Calculations on orthorhombic PtSi (space group Pnma) (uniaxial [001] strain of +3%) with revPBE yield a density of states within about 0.2 eV of the Fermi energy of 0.280 states/eV per atom, an elastic strain energy of 7.413 meV atom⁻¹ and a stress along the uniaxial loading direction (positive for tension) of 4.636 GPa.

With PET-MAD-S 1.6 (machine-learned potential), we obtain for TaNbO$_{5}$ (space group P2/m) (+1.2% (001) biaxial strain) an elastic strain energy of 0.628 meV atom⁻¹ and a direction-averaged in-plane stress σ$_{ip}$ (positive for tension) of 0.530 GPa.

Measurements on unstrained MgS (NaCl type, Fm-3m) find a density of 2.66 g/cm³. Calculations on MgS (space group P63mc) (-1.5% biaxial strain in the (11-20) plane) with DFT (PBEsol) yield a lattice parameter a of 3.982 Å, a lattice constant c of 12.77 Å, a density of 2.102 g/cm^3, an average nearest-neighbor distance of 2.433 Å, a shortest S nearest-neighbour distance of 2.431 Å and a longest center-to-vertex distance in the S coordination polyhedron of 2.443 Å.

With DFT (PBEsol), we obtain for CuAl4 (space group Ccce) (at 2.5 GPa) a density of states within about 0.2 eV of the Fermi energy of 0.324 states/eV per atom.